{"formula": "alpha-Al₂O₃", "sg": "R3̄c", "case": "Hf_Al-N_O associate, in its lowest form at each charge", "xc": "r2SCAN", "remark": "the supercell may bias an open shell's anisotropy; not checked against measurements", "biaxial strain coefficient of the formation energy ((001) plane, tensile strain positive) in charge state -1, Fermi energy at the valence-band maximum [meV/%]": -521, "strain derivative of the defect formation energy for uniaxial stress along [100] (tensile strain positive), charge state -1, EF at the VBM, minimum over defect orientations [meV/%]": -210, "upper limit over orientations of the formation energy vs. tensile strain slope, uniaxial stress along [100], charge -1, Fermi energy at the valence band edge [meV/%]": -144}
{"formula": "monoclinic HfO₂", "sg": "P2₁/c", "case": "Ba_Hf-Nb_Hf associate, in its lowest form at each charge", "xc": "r2SCAN", "remark": "the supercell may bias an open shell's anisotropy; not checked against measurements", "biaxial strain coefficient of the formation energy ((001) plane, tensile strain positive) in charge state -2, Fermi energy at the valence-band maximum [meV/%]": -416, "strain derivative of the defect formation energy under uniaxial tension along [100], charge state -2, Fermi level at the VBM [meV/%]": -192}
{"formula": "quartz (O₂Si)", "sg": "P3₂21", "case": "Zr_Si-V_O associate, in its lowest form at each charge", "xc": "HSE06", "remark": "the supercell may bias an open shell's anisotropy; not checked against measurements", "biaxial strain coefficient of the formation energy ((001) plane, tensile strain positive) in charge state -1, Fermi energy at the valence-band maximum [meV/%]": -74, "strain derivative of the defect formation energy for uniaxial stress along [100] (tensile strain positive), charge state -1, EF at the VBM, minimum over defect orientations [meV/%]": -61, "upper limit over orientations of the formation energy vs. tensile strain slope, uniaxial stress along [100], charge -1, Fermi energy at the valence band edge [meV/%]": -13}